{"compound": "freestanding (101)-oriented Hf0.5Zr0.5O2 thin film 8 cation layers thick, cut from the ferroelectric orthorhombic Pca2_1 phase", "system": "polar axis c, Hf and Zr in alternate planes, at -1.5% biaxial strain, bare, faces named by its polarization as cut", "method": "one-shot HSE06 on r²SCAN+rVV10 orbitals and geometries", "remark": "not checked against measurements; the film left that phase as it relaxed, and what it became depends on the search; the k-mesh can miss a band edge", "IE (positive polar face) [eV]": 7.37, "ionization energy (IE) at the face with negative polarization charge [eV]": 7.18, "EA (positive polar face) [eV]": 2.25, "P− surface electron affinity [eV]": 2.06, "calculated electronic band gap (counting any surface states) [eV]": 5.1}